Calculated properties

sodium pentafluoroantimonate(III) (space group P2_12_12_1) | r2SCAN | elastic stiffness C44 10.0 GPa | elastic stiffness C55 13.4 GPa | elastic stiffness C66 15.1 GPa
AlCr3VS8 (space group R3m) | r2SCAN | F_vib including zero-point energy at 50 K 48 meV atom⁻¹ | F_vib including zero-point energy at 100 K 47 meV atom⁻¹ | F_vib including zero-point energy at 200 K 36 meV atom⁻¹ | F_vib including zero-point energy at 298 K 16 meV atom⁻¹ | F_vib including zero-point energy at 600 K -85 meV atom⁻¹ | F_vib including zero-point energy at 1000 K -276 meV atom⁻¹
W2MoS6 (space group P3m1) | r2SCAN and r2SCAN+rVV10 | highest polar LO phonon frequency 473 cm^-1
SrLaAl3O7 (space group Cmm2), free holes | HSE06 + spin-orbit coupling (remark: The holes are so heavy that they may hop rather than move in bands, which the calculation assumes) | thermopower S with 1e+18 carriers/cm³ at 600 K 800 μV/K | thermopower S with 1e+19 carriers/cm³ at 600 K 602 μV/K | thermopower S with 1e+20 carriers/cm³ at 600 K 403 μV/K | thermopower S with 1e+21 carriers/cm³ at 600 K 206 μV/K